We ran r2SCAN+rVV10 on Co incorporated on the Sn sublattice in alpha-tin(II) oxide (space group P4/nmm) and found that its d_min(Co–O), q = 0 is 1.98 Å and its off-center displacement of Co (charge state 0) is 0.57 Å.
When Co incorporated on the Mg sublattice in magnesium monoxide (MgO) is calculated with r2SCAN meta-GGA, the d_min(Co–O), q = +2 is 1.91 Å, the off-center displacement of Co (charge state +2) is 0.00 Å, the d_min(Co–O), q = 0 is 2.11 Å and the off-center displacement of Co (charge state 0) is 0.00 Å.
When a Co interstitial defect in wurtzite beryllium monoxide (space group P63mc) is calculated with r2SCAN meta-GGA (remark: the guest may have taken a host atom's site), the d_min(Co–O), q = +2 is 1.81 Å.